Computed values

HSE06 ΔSCF on r2SCAN+rVV10 geometries gives a surface Zn atom (bonded to 4 O; 1.3 Å below the adsorbate-free surface's top heavy atom) beside adsorbed atomic O on hydroxylated wurtzite ZnO(0001) surface with 5.6 OH per nm² in bridge sites (adsorption density 0.92 nm⁻²) (remark: the slab has an unscreened polarization field; the slab's own field lowers the top's lines by roughly 0.2 eV against the substrate's; its calibration, in a metal, may not carry over; a bond of the surface opens) an EB(Zn 2p3/2) (adsorbate-free surface E_vac = 0, calibrated to one experimental line) of 1024.88 eV.